monoclinic HfO2, aluminum incorporated on the hafnium sublattice next to titanium incorporated on the hafnium sublattice, charge 0, spin 1/2, about C1 symmetry, nucleus: O with 1 Ti at 1.89 Å and 2 Hf at 2.12 to 2.21 Å, 2.65 Å from the atom with the most spin by DFT-HSE06 (remark: a lower, rearranged state exists; the sign means little, as η is near 1) → ¹⁷O CQ 1.98 MHz, ηQ 0.95
monoclinic ZrO2 (P21/c), La on Zr's site next to Ta on Zr's site, charge +1, spin 1/2, about C1 symmetry, nucleus: O with 3 Zr at 2.06 to 2.16 Å, 2.79 Å from the atom with the most spin by DFT-HSE06 (remark: a lower, rearranged state exists; the sign means little, as η is near 1) → ¹⁷O CQ -0.62 MHz, ηQ 1
bixbyite In2O3, beryllium incorporated on the indium sublattice, charge +1, spin 1, on the In site with 6 O at a mean 2.19 Å, about C1 symmetry, nucleus: O with 4 In at 2.16 to 2.29 Å, 2.62 Å from the atom with the most spin by r2SCAN on HSE06 geometries (remark: a lower, rearranged state exists) → ¹⁷O CQ -1.56 MHz, spin density integrated over the atom's Voronoi cell 0.137 electrons
HfSiO4 (I41/amd), Ti on Hf's site next to Y on Hf's site, charge 0, spin 1/2, about C1 symmetry, nucleus: O with 1 Si at 1.67 Å, 1 Ti at 2.04 Å and 1 Hf at 2.69 Å, 2.21 Å from the atom with the most spin by r2SCAN on HSE06 geometries → ¹⁷O CQ 6.75 MHz, spin density integrated over the atom's Voronoi cell 0.401 electrons
HfZrO4 (Pc), yttrium incorporated on the zirconium sublattice, polar orthorhombic phase, Hf and Zr in alternate (001) planes, charge 0, spin 1/2, about C1 symmetry, nucleus: O with 2 Hf at 2.05 to 2.28 Å and 1 Zr at 2.18 Å, 2.39 Å from the atom with the most spin by r2SCAN on HSE06 geometries (remark: a lower, rearranged state exists) → ¹⁷O CQ -4.32 MHz, spin density integrated over the atom's Voronoi cell 0.280 electrons
alpha-Al2O3, tantalum incorporated on the aluminum sublattice, charge -3, spin 1/2, about C1 symmetry, nucleus: O with 3 Al at 1.80 to 2.10 Å and 1 Ta at 2.15 Å, 2.15 Å from the atom with the most spin by r2SCAN on HSE06 geometries (remark: this charge is never the stable one) → ¹⁷O CQ 2.67 MHz, spin density integrated over the atom's Voronoi cell 0.059 electrons
MgO (Fm-3m), Os on Mg's site, charge +2, spin 1, about D4h symmetry, nucleus: O with 1 Os at 1.98 Å and 5 Mg at 2.17 to 2.30 Å, 1.98 Å from the atom with the most spin, mean of 2 alike by r2SCAN on HSE06 geometries → ¹⁷O CQ -3.36 MHz, spin density integrated over the atom's Voronoi cell 0.157 electrons
monoclinic Ga2O3, iron incorporated on the gallium sublattice next to zinc incorporated on the gallium sublattice, charge +2, spin 3, on the Ga site with 4 O at a mean 1.84 Å and the Ga site with 6 O at a mean 2.00 Å, about C1 symmetry, nucleus: O with 2 Ga at 1.90 to 2.03 Å and 1 Zn at 1.98 Å, 3.63 Å from the atom with the most spin by r2SCAN on HSE06 geometries (remark: the ground state is unsure) → ¹⁷O CQ -6.91 MHz, spin density integrated over the atom's Voronoi cell 0.596 electrons